Q: What does r2SCAN+U give for CaFeP2O7 (P-1)?
A: The V_zz(Ca) is 4.04 ×10²¹ V/m², the electric field gradient asymmetry η at the calcium nucleus is 0.41, the absolute value of eQV_zz/h at the calcium nucleus is 3.98 MHz, the highest pure quadrupole resonance frequency of calcium is 0.839 MHz, the V_zz(Fe) is 15.8 ×10²¹ V/m² and the electric field gradient asymmetry η at the iron nucleus is 0.57.

Task: estimate the r2SCAN+rVV10 result for Rb2Pb2AsP (P3m1).
Answer: V_zz(As) -7.13 ×10²¹ V/m², electric field gradient asymmetry η at the arsenic nucleus 0.00, absolute value of eQV_zz/h at the arsenic nucleus 53.6 MHz, highest pure quadrupole resonance frequency of arsenic 26.8 MHz, V_zz(P) -4.37 ×10²¹ V/m² and electric field gradient asymmetry η at the phosphorus nucleus 0.00

Q: What does r²SCAN give for Zr6Rh5Pd (Immm)?
A: The V_zz(Pd) is 1.31 ×10²¹ V/m², the electric field gradient asymmetry η at the palladium nucleus is 0.27, the absolute value of eQV_zz/h at the palladium nucleus is 20.9 MHz and the highest pure quadrupole resonance frequency of palladium is 6.19 MHz.

Task: estimate the r2SCAN+rVV10 result for SrAgSb (P63/mmc).
Answer: V_zz(Sb) -12.6 ×10²¹ V/m², electric field gradient asymmetry η at the antimony nucleus 0.00, absolute value of eQV_zz/h at the antimony nucleus 165 MHz and highest pure quadrupole resonance frequency of antimony 49.4 MHz